Computed values

densified glassy SiO2, one Cl2 molecule, at one cell's bottleneck, in a ring of 9 Si and 9 O atoms, centred 1.83 Å from the nearest atom of the undisturbed glass, closest contact Cl to O 2.48 Å, at the transition state
functional: r2SCAN+rVV10
remark: the glass is a bond-switching model; for the intact gas, which may also react with the glass
overall charge on the molecule by Bader partitioning: -0.04 e
internuclear distance of the molecule's bond: 1.981 Å
greatest distance moved by any atom of the glass: 0.69 Å
ΔE_strain of the amorphous host: 2.10 eV